K6Te2Se (Immm, No. 71); r2SCAN+rVV10; V/N: 42 Å3/atom
Hf2NiSn (P21/m, No. 11); r²SCAN; V/N: 19 Å3/atom